{"formula": "thallium iodide (TlI)", "case": "two-dimensional crystal", "xc": "r2SCAN meta-GGA", "calculated Eg [eV]": 3.19}
{"formula": "AlGaO3", "sg": "R3c, rhombohedral", "case": "+2.4% uniaxial strain along [0001]", "xc": "DFT (PBEsol)", "orientationally averaged effective hole mass (harmonic average) [m_0]": 1.429, "E_strain [meV per atom]": 5.333, "applied uniaxial stress (σ > 0 for tension) [GPa]": 8.140}